| Crystal | Space group | Case | Method | Median mean free path of heat carriers [nm] | Median heat-carrier speed [km/s] | Thermal-conductivity-weighted median phonon lifetime [ps] |
|---|---|---|---|---|---|---|
| RbPd2O3 | R-3m | at 600 K | r2SCAN meta-GGA | 7.6 | 2.4 | 3.4 |
| S2 Se1 Sr6 Te3 | C2/m | calculated at 600 K | r2SCAN+rVV10 | 18 | 2.0 | 7.6 |
| Mn1 O6 Y3 | Cmc2$_{1}$ | calculated at 600 K | r2SCAN+U | 16 | 3.4 | 3.7 |
| Br4 Nb1 O1 Rb1 | C2 | calculated at 300 K | r2SCAN+rVV10 | 5.9 | 1.8 | 2.7 |
| O6 Sr1 Te1 Zr1 | P312 | calculated at 600 K | r2SCAN meta-GGA | 11 | 2.5 | 4.4 |
| LiCa2SiN3 | P21/c | at 300 K | r2SCAN meta-GGA | 27 | 3.8 | 5.2 |
| Ge2 Mn1 Te4 | R$\bar{3}$m | calculated at 300 K | r2SCAN+rVV10 | 19 | 1.4 | 13 |
| O12 Y4 Zr3 | P1 | calculated at 600 K | r2SCAN meta-GGA | 12 | 3.8 | 2.6 |
| ordered Sr$_{0.625}$Ca$_{0.375}$Te | R$\bar{3}$m | calculated at 600 K | r2SCAN+rVV10 | 16 | 1.8 | 8.3 |
| inverse spinel NiGa$_{2}$O$_{4}$ | P4$_{1}$22 | calculated at 300 K | r2SCAN+U | 340 | 4.1 | 57 |
| Hf2 Ni1 Ru1 Sb2 | I$\bar{4}$2d | calculated at 600 K | r2SCAN meta-GGA | 33 | 2.5 | 11 |
| Cl3 O6 Pr3 W1 | P6$_{3}$/m | calculated at 600 K | r2SCAN meta-GGA | 12 | 2.7 | 4.6 |